- SiC (space group P63mc), interstitial Ni at the C core of the Frank partial of vacancy type, 4H polytype, Burgers vector 1/4[0001], line along ⟨11-20⟩, fault plane (0001), lowest core structure found, one defect per 12.3 Å of line: r2SCAN (remark: this method missed its lab check in Si; the clean core has a lower form, which was corrected for; the core shifts or is rebuilt, so it depends on the defects' spacing) binding energy to the dislocation (positive = attractive) at a Fermi level 0.57 eV above the VBM 4.49 eV, binding energy to the dislocation (positive = attractive) at a Fermi level 1.74 eV above the VBM 3.91 eV
- Si (space group No. 227), Al substituting for Si at an undissociated screw dislocation, Burgers vector 1/2⟨110⟩, line along ⟨110⟩, core structure: glide set, reconstructed with a double period, one defect per 15.4 Å of line: r2SCAN (remark: this method missed its lab check) binding energy to the dislocation (positive = attractive) at a Fermi level 0.21 eV above the VBM 0.36 eV, binding energy to the dislocation (positive = attractive) at a Fermi level 0.57 eV above the VBM 0.36 eV
- GaAs (space group No. 216), Zn substituting for Ga at an undissociated screw dislocation, Burgers vector 1/2⟨110⟩, line along ⟨110⟩, core structure: glide set, reconstructed with a double period, one defect per 16.0 Å of line: r2SCAN (remark: this method missed its lab check in Si) binding energy to the dislocation (positive = attractive) at a Fermi level 0.14 eV above the VBM 0.48 eV, binding energy to the dislocation (positive = attractive) at a Fermi level 0.79 eV above the VBM 0.22 eV
- Ge (space group No. 227), Ge on an interstitial site at the Shockley partial with a 90° angle between Burgers vector and dislocation line, Burgers vector 1/6⟨112⟩, line along ⟨110⟩, glide plane (111), core structure: glide set, with the single-period reconstruction, one defect per 16.1 Å of line: HSE06 on r2SCAN geometries (remark: the same calculation in r2SCAN missed its lab check in Si; may include the metastable core's own relaxation; an electronic state is unsure) binding energy to the dislocation (positive = attractive) at a Fermi level 0.04 eV above the VBM 1.66 eV, binding energy to the dislocation (positive = attractive) at a Fermi level 0.61 eV above the VBM 2.39 eV
- InP (space group No. 216), substitutional Si on the In site at the P-core undissociated 60° dislocation, Burgers vector 1/2⟨110⟩, line along ⟨110⟩, glide plane (111), core structure: glide set, with a 5/7 ring and a single period, one defect per 16.7 Å of line: r2SCAN (remark: this method missed its lab check in Si; includes the potential of a charged line, which depends on the cell) defect–dislocation binding energy for q = +1, positive for attraction 0.80 eV